Simulation summary

With r²SCAN, we obtain for Pt3O4 [Pm-3n] (-1.5% uniaxial strain along [001], other dimensions held) a mean nearest-neighbor separation of 1.971 Å, a minimum first-shell distance around O of 1.971 Å and a d_max from O to its first coordination shell of 1.975 Å.
Calculations on VCuZn2 [#123] with PBEsol+SOC (remark: not the ground state) yield a N(E) within ~0.2 eV of EF of 0.797 states/eV per atom, a maximum local spin moment of 0.875 μB and a largest single-atom μ_orb (magnitude) of 0.010 μB.
Calculations on SrScPt2Ga2 [#164] with r²SCAN yield a compression modulus of 87 GPa.
Calculations on Ti2NbMn3 [#123] (uniaxial [001] strain of -2.25%, laterally clamped) with MS-B86bl yield a calculated band-gap energy of 0.0 eV.
Calculations on Hf4MoN4 [#87] with PET-MAD-S 1.6 (machine-learned potential) yield a compression modulus of 233 GPa.
Calculations on SrBa2Te3 [#164] with HSE yield an enthalpy of formation of -2.0 eV atom⁻¹.
Calculations on ordered Ge1.5Si1.5N4 [#146] (-1.5% axial strain in the [0001] direction) with GW (G0W0@r2SCAN) yield a calculated lowest direct band-gap energy E_dir of 5.263 eV.
Calculations on Au2InBi [#123] with WC yield a N(E) within ~0.2 eV of EF of 0.440 states/eV per atom and an average vF of 9.882 10⁵ m/s.